Task: estimate the RPBE on rescaled PBEsol geometries result for adsorbed atomic S on the (100) surface of Cu in Fm-3m (unreconstructed, with the step along [011], on the vicinal (9 -1 1) surface with terraces 11.4 Å wide, one S per 7.6 Å of step) (remark: not checked against measurements; the binding is too near zero to tell its sign).
Answer: energetic preference for the best step site over the best terrace site (positive for accumulation at steps) 0.02 eV, step energy change Δβ per unit length (S moved from terrace to step) -2 meV/Å, log₁₀(θ_step/θ_terrace) for the most favorable step and terrace sites in the dilute Boltzmann limit at 25 °C 0.3, log₁₀(θ_step/θ_terrace) for the most favorable step and terrace sites in the dilute Boltzmann limit at 200 °C 0.2 and log₁₀(θ_step/θ_terrace) for the most favorable step and terrace sites in the dilute Boltzmann limit at 400 °C 0.1